When the gas-phase dissociative electron attachment e⁻ + Hf(NEt2)4 → Hf(NEt2)3⁻ + NEt2 is calculated with PBE0-D3(BJ)//ωB97X-D3(BJ) (remark: not checked against measurements), the thermochemical threshold E<sub>th</sub>(0 K) is 3.91 eV.
We ran ωB97M-V//ωB97X-D3(BJ) on the gas-phase dissociative ionization e⁻ + Ge(O)H2 → GeH2 + O⁺ + 2 e⁻ (remark: not checked against measurements) and found that its thermochemical threshold E<sub>th</sub>(0 K) is 18.18 eV.